DFT-r2SCAN run on an extra Mo atom in organosilicate glass (SiCOH) with two methyl groups to three Si, charge 0, mean over cells (remark: the glass is a bond-switching model) finished: Bader charge of molybdenum (Mo) at the beginning of the diffusion hop = 1.01 e, net spin moment at the initial site of the migration path = 4 Bohr magnetons, nearest-neighbour distance of Mo in the initial state of migration = 1.73 Å, distortion energy of the amorphous matrix in the initial state of migration = 5.07 eV
r2SCAN on r2SCAN+rVV10 geometries run on pristine Mo(110), surface Mo atom (bonded to 10 Mo, and to I of the adsorbate; 0.1 Å above the adsorbate-free surface's top heavy atom; one of 3 alike) beside intact adsorbed EtI, θ = 0.89 nm⁻² (remark: at best metastable, as a reacted form is lower) finished: Bader charge on Mo in the ground state = 0.05 e, Bader charge of Mo with the core hole (hole charge included) = -0.39 e, initial-state ΔBE(Mo 3d5/2) range across like atoms (max − min) = 0.08 eV
DFT-r2SCAN run on interstitial Mo in amorphous Zr2Al2O7, total charge +3, sample mean over the set of cells (remark: a learned potential made the glass) finished: Bader charge of molybdenum (Mo) at the beginning of the diffusion hop = 1.95 e, net spin moment at the initial site of the migration path = 3 Bohr magnetons, nearest-neighbour distance of Mo in the initial state of migration = 2.02 Å, distortion energy of the amorphous matrix in the initial state of migration = 6.21 eV
DFT-r2SCAN run on rhodium (Rh) (space group Fm-3m), substitutional Mo solute on the Rh site at a coherent (111) twin boundary finished: Bader charge of Mo at the site nearest the fault plane = 1.07 e, d_min(Mo–X) at the site nearest the fault plane, X = any neighboring atom = 2.662 Å, QTAIM charge of Mo at a site remote from the fault = 1.08 e, shortest interatomic distance to Mo at a site far from the fault = 2.668 Å, relaxation volume far from the fault = 1.5 Å^3
r2SCAN on r2SCAN+rVV10 geometries run on (101) face of alpha-cristobalite SiO2 carrying 4.9 hydroxyls per square nanometre as single silanols, Mo atom (in Cl3HMo; bonded to H and 3 Cl, and to O of the surface) of the adsorbed product of the step O-MoCl4* + AlHMe2 → O-MoHCl3* + AlMe2Cl (earlier: MoCl5 binds at O-H and loses Cl as HCl), θ = 0.61 nm⁻² (remark: the product may have lower forms; less sure, as electrons probably drifted into a level that the hole pulls down) finished: Bader charge of Mo with the core hole (hole charge included) = 1.71 e, site-resolved Mo spin moment after core-hole creation = 0.76 Bohr magnetons, screening electrons gained by the adsorbate with the core hole (Bader count, which overstates charge transfer) = 0.36
r2SCAN+rVV10 run on one Mo atom on a free-standing trigonal-prismatic (1H) MoTe2 monolayer lacking one Te atom in the upper face and the Te atom directly beneath it, in its adsorbed configuration finished: atoms-in-molecules (AIM) charge on Mo = 0.17 e, Hirshfeld magnetic moment of Mo = 0.00 Bohr magnetons, net magnetic moment (spin) = 0 Bohr magnetons, shortest Mo-Mo distance = 2.38 Å
r2SCAN on r2SCAN+rVV10 geometries run on bare, unpassivated (101) surface of the anatase polymorph of TiO2, Mo atom (in Cl3MoO; bonded to O and 3 Cl, and to O of the surface) of reacted MoOCl4 (split into Cl3MoO (on O and Ti) and Cl (on Ti)), θ = 0.86 nm⁻² (remark: other products may be lower) finished: Bader charge on Mo in the ground state = 2.49 e
DFT-r2SCAN run on NbN (space group P-6m2), Mo on Nb's site finished: partial charge on molybdenum from Bader analysis = 1.22 e, Mo site moment, m(Mo) = 0.0 Bohr magnetons, relaxation volume = -1.7 Å^3, shortest molybdenum-nitrogen distance = 2.21 Å, shortest molybdenum-niobium distance = 2.87 Å
r2SCAN on r2SCAN+rVV10 geometries run on β-Si3N4(0001) with 6.0 NH2 and 6.0 NH per nm², Mo atom (in F5Mo; bonded to 5 F, and to N of the surface) of the adsorbed product of the step N-H* + MoF6 → N-MoF5* + HF, coverage 0.67 per nm² (remark: the product may have lower forms; less sure, as electrons probably drifted into a level that the hole pulls down) finished: Bader charge of Mo with the core hole (hole charge included) = 2.64 e, screening electrons gained by the adsorbate with the core hole (Bader count, which overstates charge transfer) = 0.73
r2SCAN+rVV10 run on single Mo atom on freestanding 1H-WS2 monolayer with two adjacent S column vacancies (four S atoms missing), in its adsorbed configuration finished: atoms-in-molecules (AIM) charge on Mo = 0.38 e, Hirshfeld magnetic moment of Mo = 0.00 Bohr magnetons, net magnetic moment (spin) = 0 Bohr magnetons, distance of closest approach between Mo and W atoms = 2.44 Å, distance of closest approach between Mo and S atoms = 2.54 Å
r2SCAN on r2SCAN+rVV10 geometries run on pristine Al(111), Mo atom (in Cl3Mo; bonded to 3 Cl, and to 7 Al of the surface) of the adsorbed product of the step MoCl4* → MoCl3* + Cl* (earlier: MoCl5 dissociates at its bond to Cl), θ = 0.91 nm⁻² (remark: the product may have lower forms) finished: Bader charge on Mo in the ground state = -1.97 e, Bader charge of Mo with the core hole (hole charge included) = -2.15 e, screening electrons gained by the adsorbate with the core hole (Bader count, which overstates charge transfer) = 1.13
r2SCAN on r2SCAN+rVV10 geometries run on pristine Co(0001), Mo atom (bonded to 2 O and 2 Cl, and to Co of the surface) of intact adsorbed MoO2Cl2, θ = 1.19 nm⁻² (remark: partly dissociated, with a bond stretched by over 18%; at best metastable, as a reacted form is lower) finished: Bader charge on Mo in the ground state = 1.80 e, Bader charge of Mo with the core hole (hole charge included) = 1.39 e, ground-state local spin moment of Mo = -0.53 Bohr magnetons, site-resolved Mo spin moment after core-hole creation = -1.14 Bohr magnetons, screening electrons gained by the adsorbate with the core hole (Bader count, which overstates charge transfer) = 1.20
DFT-r2SCAN run on an extra Mo atom in amorphous Al2O3, charge +1, mean over cells' lowest sites (remark: a learned potential made the glass) finished: atoms-in-molecules (AIM) charge on Mo = 0.82 e, net magnetic moment (spin) = 3.5 Bohr magnetons
r2SCAN+rVV10 run on one Mo atom on free-standing monolayer h-BN with a Stone-Wales defect, where it lands from above (remark: the atom heals the defect) finished: atoms-in-molecules (AIM) charge on Mo = 0.06 e, Hirshfeld magnetic moment of Mo = 5.71 Bohr magnetons, net magnetic moment (spin) = 6 Bohr magnetons, distance of closest approach between Mo and N atoms = 3.03 Å, distance of closest approach between Mo and B atoms = 3.33 Å
DFT-r2SCAN run on copper (Cu) (space group Fm-3m), (111) cleavage through a layer of substitutional Mo on Cu sites, Mo at the cleaved surface after relaxation, Mo areal density 4.52 nm⁻², i.e. 1 per 4 in-plane primitive cells, uncharged cell, interlayer spacing 2.06 Å at the cut finished: partial charge on molybdenum from Bader analysis = 0.47 e, shortest molybdenum-copper distance = 2.541 Å, vertical position of Mo with respect to the outermost host atom (positive outward) = 0.27 Å, Mo site moment, m(Mo) = 1.92 Bohr magnetons
r2SCAN+rVV10 run on single Mo atom on unsupported pristine single-layer graphene at 6% equibiaxial tensile strain, in its adsorbed configuration finished: atoms-in-molecules (AIM) charge on Mo = 0.95 e, Hirshfeld magnetic moment of Mo = 0.00 Bohr magnetons, net magnetic moment (spin) = 0 Bohr magnetons, distance of closest approach between Mo and C atoms = 2.21 Å